Ce5Ti2O12 [C2/m]
functional: Boltzmann equation in r2SCAN
r2SCAN BTE coherent share of κ_lat at 300 K: 11.46 %
⟨Γ/ω⟩ (phonon BTE, r2SCAN, 300 K): 3.83 %

PdPtSi2(0 1 1) surface [P2_1/m]
functional: DFT-r2SCAN
surface energy per unit area: 1.21 J m⁻²

Pd3Te(1 3 0) surface [I-4]
functional: r2SCAN+rVV10
remark: perhaps lowered by a distortion
surface energy per unit area: 1.09 J m⁻²

BaLa2O2 [I4/mmm]
functional: DFT-PBEsol
remark: the magnetic order is undecided
magnetization M: 0.26 μB/atom

IrAsS [Pca21]
functional: DFT-r2SCAN
ΔHf: -0.70 eV atom⁻¹

Rb3MgH5 [I4/mcm]
functional: DFT-r2SCAN
theoretical Kane parameter Ep for the transition across the lowest direct bandgap: 0.00 eV

ScInTe3 [Pnma]
functional: DFT-r2SCAN
K0: 16 GPa

cubic perovskite SrCrO3 [Pm-3m]
functional: r2SCAN, at 300 K with vibrations
mean atomic volume at T = 300 K (r²SCAN, lattice vibrations included): 11.24 Å3/atom

AgCu2AsTe4(1 1 2) surface [I-42m]
functional: r2SCAN+rVV10
surface energy per unit area: 0.43 J m⁻²

TiTa2Mo [Immm]
functional: r2SCAN+rVV10
magnetization M: 0.00 μB/atom

AgZn2InTe4 [I-42m]
functional: Boltzmann equation in the hybrid HSE06
off-diagonal fraction κOD/κL at 300 K from phonon Boltzmann transport at the HSE06 level: 1.90 %
max-to-min anisotropy ratio of the phonon thermal conductivity at 300 K from HSE06 BTE calculations: 1.02
HSE06-BTE phonon thermal conductivity at 300 K, minimised over all directions: 4.23 W/mK
HSE06 mean relative line width of the phonon modes at 300 K from the Peierls-Boltzmann equation: 1.50 %
average κL at 300 K (HSE06, BTE): 4.28 W/mK
average lattice thermal conductivity at 300 K for a grain size of 20 nm (HSE06): 1.14 W/mK

hexagonal YGaO3 [P6_3cm]
functional: Boltzmann equation in r2SCAN
proportion of the phonon thermal conductivity due to interband tunnelling at 300 K in r2SCAN: 6.87 %
max-to-min anisotropy ratio of the phonon thermal conductivity at 300 K from r²SCAN BTE calculations: 1.55
minimum principal component of κph(300 K) from the BTE at the r²SCAN level: 9.46 W/mK
average frequency-normalised phonon broadening at 300 K at the r2SCAN level: 2.8 %
average lattice thermal conductivity at 300 K from the Boltzmann transport equation with r2SCAN: 11.20 W/mK

HfNbN [P4/nmm]
functional: DFT-PBEsol
K0: 224 GPa

RbRhBi3 [P21/m]
functional: r2SCAN+rVV10, from the optical spectrum
intraband plasma frequency: 2.80 eV

Bi2Se2S [R-3m]
functional: r2SCAN+D4
mean atomic volume: 28.3 Å3/atom

Ta2MnAl3 [R-3m]
functional: r2SCAN, with independent particles
film extinction coefficient at 248 nm: 2.13
n_film(248 nm): 2.14